Simulation summary

According to LAK on r2SCAN geometries, the 96 O atoms in low-density a-InGaZnO₄ model with ρ = 5.53 g·cm⁻³ (quenched sample no. 6, free of defects) (remark: such values missed their lab check; a learned potential made the glass) has an average magnitude of the ¹⁷O quadrupole coupling constant C_Q over all O atoms of 3.71 MHz, a mean oxygen-17 quadrupolar coupling magnitude C_Q for the 56 atoms with 3 metal nearest neighbours of 4.57 MHz and a mean oxygen-17 quadrupolar coupling magnitude C_Q for the 39 atoms with 4 metal nearest neighbours of 2.46 MHz. At the r2SCAN with semicore states level, a-InGaZnO (In:Ga:Zn = 2:1:2) (non-defective) (remark: such values missed their lab check; a learned potential made the glass) shows a ¹⁷O C_Q magnitude averaged over sites and over 4 quenched models of 3.17 MHz, an average magnitude of the ¹⁷O quadrupole coupling constant C_Q, lowest of 4 melt-quenched structures of 3.04 MHz, an average magnitude of the ¹⁷O quadrupole coupling constant C_Q, highest of 4 melt-quenched structures of 3.37 MHz, a scatter (1σ) of the mean size of the quadrupole coupling C_Q of ¹⁷O (over 4 quenched samples) of 0.14 MHz, a mean size of the quadrupole coupling C_Q of ⁶⁷Zn (mean over 4 quenched samples) of 22.4 MHz and a mean size of the quadrupole coupling C_Q of ⁶⁷Zn (lowest of 4 quenched samples) of 20.2 MHz. According to HSE06 on r2SCAN geometries, the 96 O atoms in a-InGaZnO (In:Ga:Zn = 3:1:2) (quenched sample no. 2, free of defects) (remark: such values missed their lab check; a learned potential made the glass) has an average magnitude of the ¹⁷O quadrupole coupling constant C_Q over all O atoms of 3.36 MHz, a mean oxygen-17 quadrupolar coupling magnitude C_Q for the 32 atoms with 3 metal nearest neighbours of 4.75 MHz and a mean oxygen-17 quadrupolar coupling magnitude C_Q for the 64 atoms with 4 metal nearest neighbours of 2.66 MHz. According to r2SCAN with semicore states, the 96 O atoms in a-InGaZnO (In:Ga:Zn = 4:2:3) (quenched sample no. 4, free of defects) (remark: such values missed their lab check; a learned potential made the glass) has an average magnitude of the ¹⁷O quadrupole coupling constant C_Q over all O atoms of 3.32 MHz, a mean oxygen-17 quadrupolar coupling magnitude C_Q for the 35 atoms with 3 metal nearest neighbours of 4.67 MHz and a mean oxygen-17 quadrupolar coupling magnitude C_Q for the 59 atoms with 4 metal nearest neighbours of 2.46 MHz. At the LAK on r2SCAN geometries level, the 90 O atoms in a-InGaZnO (In:Ga:Zn = 1:1:2) (quenched sample no. 3, free of defects) (remark: such values missed their lab check; a learned potential made the glass) shows an average magnitude of the ¹⁷O quadrupole coupling constant C_Q over all O atoms of 3.09 MHz, a mean oxygen-17 quadrupolar coupling magnitude C_Q for the 35 atoms with 3 metal nearest neighbours of 4.15 MHz and a mean oxygen-17 quadrupolar coupling magnitude C_Q for the 55 atoms with 4 metal nearest neighbours of 2.41 MHz. At the HSE06 on r2SCAN geometries level, the 108 O atoms in amorphous indium-gallium oxide (3:1 In:Ga) (quenched sample no. 4, free of defects) (remark: such values missed their lab check; a learned potential made the glass) shows an average magnitude of the ¹⁷O quadrupole coupling constant C_Q over all O atoms of 3.82 MHz, a mean oxygen-17 quadrupolar coupling magnitude C_Q for the 50 atoms with 3 metal nearest neighbours of 5.16 MHz and a mean oxygen-17 quadrupolar coupling magnitude C_Q for the 57 atoms with 4 metal nearest neighbours of 2.67 MHz. According to HSE06 on r2SCAN geometries, the 105 O atoms in a-InGaZnO (In:Ga:Zn = 10:1:1) (quenched sample no. 4, free of defects) (remark: such values missed their lab check; a learned potential made the glass) has an average magnitude of the ¹⁷O quadrupole coupling constant C_Q over all O atoms of 3.32 MHz, a mean oxygen-17 quadrupolar coupling magnitude C_Q for the 40 atoms with 3 metal nearest neighbours of 4.96 MHz and a mean oxygen-17 quadrupolar coupling magnitude C_Q for the 65 atoms with 4 metal nearest neighbours of 2.32 MHz. According to LAK on r2SCAN geometries, the 108 O atoms in amorphous In-Ga oxide (In:Ga = 1:1) (defect-free, quenched sample 3) (remark: such values missed their lab check; a learned potential made the glass) has an average magnitude of the ¹⁷O quadrupole coupling constant C_Q over all O atoms of 3.92 MHz, a mean oxygen-17 quadrupolar coupling magnitude C_Q for the 73 atoms with 3 metal nearest neighbours of 4.67 MHz and a mean oxygen-17 quadrupolar coupling magnitude C_Q for the 34 atoms with 4 metal nearest neighbours of 2.37 MHz. At the DFT-r2SCAN level, the 98 O atoms in a-InGaZnO (In:Ga:Zn = 3:1:1) (quenched sample no. 2, free of defects) (remark: such values missed their lab check; a learned potential made the glass) shows an average magnitude of the ¹⁷O quadrupole coupling constant C_Q over all O atoms of 3.06 MHz, a mean oxygen-17 quadrupolar coupling magnitude C_Q for the 32 atoms with 3 metal nearest neighbours of 4.41 MHz and a mean oxygen-17 quadrupolar coupling magnitude C_Q for the 66 atoms with 4 metal nearest neighbours of 2.41 MHz. At the r2SCAN with semicore states level, the 84 O atoms in a-InGaZnO (In:Ga:Zn = 1:1:4) (quenched sample no. 1, free of defects) (remark: such values missed their lab check; a learned potential made the glass) shows an average magnitude of the ¹⁷O quadrupole coupling constant C_Q over all O atoms of 3.10 MHz, a mean oxygen-17 quadrupolar coupling magnitude C_Q for the 26 atoms with 3 metal nearest neighbours of 4.53 MHz and a mean oxygen-17 quadrupolar coupling magnitude C_Q for the 58 atoms with 4 metal nearest neighbours of 2.46 MHz. At the LAK on r2SCAN geometries level, the 90 O atoms in amorphous In-Ga-Zn oxide (In:Ga:Zn = 2:1:3) (defect-free, quenched sample 2) (remark: such values missed their lab check; a learned potential made the glass) shows an average magnitude of the ¹⁷O quadrupole coupling constant C_Q over all O atoms of 2.99 MHz, a mean oxygen-17 quadrupolar coupling magnitude C_Q for the 27 atoms with 3 metal nearest neighbours of 3.98 MHz and a mean oxygen-17 quadrupolar coupling magnitude C_Q for the 63 atoms with 4 metal nearest neighbours of 2.56 MHz. According to LAK on r2SCAN geometries, the 84 O atoms in a-InGaZnO (In:Ga:Zn = 1:3:6) (quenched sample no. 3, free of defects) (remark: such values missed their lab check; a learned potential made the glass) has an average magnitude of the ¹⁷O quadrupole coupling constant C_Q over all O atoms of 3.54 MHz, a mean oxygen-17 quadrupolar coupling magnitude C_Q for the 42 atoms with 3 metal nearest neighbours of 4.50 MHz and a mean oxygen-17 quadrupolar coupling magnitude C_Q for the 42 atoms with 4 metal nearest neighbours of 2.58 MHz.